DFT results

Ni2CuAl3 in Cmmm, no. 65, neutral nickel-on-copper antisite (Ni_Cu), periodic cell with 24 atoms by DFT (PBEsol) -> average outward breathing displacement of the defect's nearest neighbours -0.014 angstrom, displacement d_max of the most displaced host atom 0.040 angstrom
Fe3Co2Pt in P4/mmm, (110) surface, 3.9 Å film by DFT-LDA -> net magnetization 2.11 μB per atom